Calculated properties

In the lab, SiC (P63mc) shows a formation enthalpy of -66.6 kJ/mol (4H). Calculations on 4H-SiC [P63mc] with PET-OMat-S (machine-learned potential) yield a formation energy of -0.26 eV per atom. With revTPSS, we obtain for monoclinic ordered InBr0.75Cl0.25 [Cm, No. 8] (remark: doubtful: it includes the strain energy of another functional's geometry) a formation energy of -0.69 eV per atom. With DFT-PBE, we obtain for rhombohedral ordered In0.25Ga0.75Sb0.25P0.75 [R3m, No. 160] a formation energy of -0.24 eV per atom. Calculations on tetragonal indium gallium antimonide (In2GaSb3) [I-4m2, No. 119] with DFT-PBE yield a formation energy of -0.12 eV per atom. With MACE-MPA-0+D3(BJ) (machine-learned potential), we obtain for tetragonal hafnium tin oxide (Hf3SnO8) [I-42m, No. 121] a formation energy of -3.27 eV per atom. With PW91, we obtain for orthorhombic Li2HOI [Pnma, No. 62] (remark: doubtful: it includes the strain energy of another functional's geometry) a formation energy of -1.52 eV per atom. With MACE-MPA-0+D3(BJ) (machine-learned potential), we obtain for rhombohedral cadmium zinc indium oxide (CdZn2In2O6) [R3m, No. 160] a formation energy of -1.54 eV per atom. Calculations on HfZrN2 [P-6m2] with DFT-PBEsol yield a formation energy of -1.92 eV per atom.